DFT results

Compound & Space group & Functional & Bulk modulus K [GPa] \\
\hline
BaAl$_{2}$GaSi & I4mm, No. 107 & PBEsol & 61 \\
Ti$_{2}$Ni$_{2}$Pd & C2/m, No. 12 & PBEsol & 177 \\
ScMoSnN & P6$_{3}$mc, No. 186 & PBEsol & 151 \\
Mo2RuNi & P4/mmm & r2SCAN & 280 \\
TaSn$_{2}$S$_{2}$Se$_{4}$ & P3m1, No. 156 & r2SCAN+rVV10 & 37 \\
Ti$_{6}$Mo$_{2}$Cu$_{3}$Ni & I4mm, No. 107 & EAM (force field) & 129 \\
SiC3O8 & C2 & PBEsol & 89 \\
ZrIrSb & F$\bar{4}$3m, No. 216 & PBEsol & 164 \\
RbCdYBr6 & P312 & PBEsol & 12 \\
AgCuGa2Te2S2 & C2 & PET-MAD-S 1.6+D3(BJ) (machine-learned potential) & 59 \\
TaPtAl & F$\bar{4}$3m, No. 216 & SevenNet-0 (machine-learned potential) & 174 \\
BaYLiAg & I4/mmm, No. 139 & SevenNet-l3i5 (machine-learned potential) & 24 \\
LaAl$_{3}$C$_{3}$ & P6$_{3}$/mmc, No. 194 & PBEsol & 148 \\
IrCuAl2 & Fm-3m & HSE06 & 183 \\
RbInBr3 & Imm2 & PET-OMat-S+D3(BJ) (machine-learned potential) & 8 \\
BaIr$_{2}$As$_{2}$ & I4/mmm, No. 139 & HISS & 101 \\
Cs$_{2}$NaCdF$_{6}$ & Fm$\bar{3}$m, No. 225 & r2SCAN & 40 \\
Ti$_{2}$WPd$_{3}$Ge$_{3}$ & Amm2, No. 38 & PET-OMAD-S (machine-learned potential) & 175 \\
ZrMo$_{2}$Si$_{6}$ & C222, No. 21 & PET-MAD-S 1.6 (machine-learned potential) & 171 \\
TaCu & Cmcm, No. 63 & MACE-MPA-0 (machine-learned potential) & 153 \\
BaIn$_{2}$O$_{4}$ & I4$_{1}$/amd, No. 141 & SevenNet-l3i5 (machine-learned potential) & 106 \\
ScInS$_{2}$ & R3m, No. 160 & MACE-MPA-0 (machine-learned potential) & 38 \\
CaGeIn$_{4}$Se$_{8}$ & R3m, No. 160 & PBEsol & 50 \\
MgCd$_{4}$Te$_{5}$ & I$\bar{4}$, No. 82 & PET-OMat-S (machine-learned potential) & 35 \\
Zr$_{4}$PdAg & P4/mmm, No. 123 & PET-OMat-S (machine-learned potential) & 104 \\
Zr$_{2}$S$_{3}$Te & P3m1, No. 156 & r2SCAN+rVV10 & 33 \\
BeCd3Se2Te2 & Fmm2 & PBEsol & 51 \\
PbCd$_{3}$Se$_{2}$S$_{2}$ & C2, No. 5 & SevenNet-0+D3(BJ) (machine-learned potential) & 43 \\
HfZr$_{2}$Rh$_{6}$Ga$_{3}$ & Immm, No. 71 & PET-MAD-S 1.6 (machine-learned potential) & 181 \\
NbIr$_{7}$ & Fm$\bar{3}$m, No. 225 & PBEsol & 364 \\
La2SnN & R-3m & SevenNet-l3i5 (machine-learned potential) & 79 \\
Co$_{2}$Al$_{3}$ & P$\bar{3}$m1, No. 164 & PBEsol & 150 \\